DFT results

monoclinic AlCl3 [#12] by r2SCANh → E_form -1.80 eV atom⁻¹; vs measured: formation enthalpy = -705.5 kJ/mol, or -1.828 eV/atom (monoclinic, D0_15 type, 298 K)
orthorhombic BaBr2 [#62] by revTPSS → E_form -2.35 eV atom⁻¹; vs measured: formation enthalpy = -180.4 kcal/mol (298 K)
tetragonal RhSn2 [#140] by vdW-DF-cx → E_form -0.42 eV atom⁻¹
Pd2ZrSn [Fm-3m] by optB86b-vdW → E_form -0.75 eV atom⁻¹